Computed values

Compound, Space group, System, Theory, Surface energy per unit area [J/m^2]
CaNbO4, P-1, (110) surface, r2SCAN, 0.6
(110) orthorhombic HfVMo surface, Imma, -, r2SCAN, 2.7
(201̄) monoclinic Hg₂InBi₅ surface, Cm, -, r2SCAN+rVV10, 0.4
ZrMnSi, Pnma, (101) surface, r2SCAN, 2.2